DFT results

## monoclinic HfO2, Ca on the Hf site, total magnetic moment 0 μB for q = 0 and 1 μB for q = -1, metastable configuration at q = -1
HISS results
remark: one charge is never the lowest (negative U); from an extrapolated curve; such values missed their lab check
Franck–Condon energy EFC in final charge state 0, from the ground-state geometry of initial charge state -1: 3.53 eV

## beta-Si3N4, Ge–vacancy complex (Ge_Si–v_N), N site in a shell of 3 Si, mean radius 1.74 Å, charge states -2 and -3 with net moments of 1 μB and 0 μB respectively, the -3 state being metastable
HISS results
remark: such values missed their lab check
Franck–Condon energy EFC in final charge state -2, from the ground-state geometry of initial charge state -3: 1.14 eV
Huang–Rhys factor in charge state -2, starting from the geometry of charge state -3: 25
effective phonon energy ħΩ in charge state -2, along the -2/-3 configuration coordinate: 40 meV
Franck–Condon energy EFC in final charge state -3, from the ground-state geometry of initial charge state -2: 1.05 eV
Huang–Rhys factor in charge state -3, starting from the geometry of charge state -2: 26
effective phonon energy ħΩ in charge state -3, along the -2/-3 configuration coordinate: 35 meV